First-principles data

Task: estimate the DFT-PBEsol result for Ca3MgAg2Tl6Al3 [#22] (remark: doubtful: the cell and its end members may not have kept one structure).
Answer: alloy formation enthalpy from the I-4m2 parent compounds CaMgTl2Al and CaAgTl2Al -0.896 meV atom⁻¹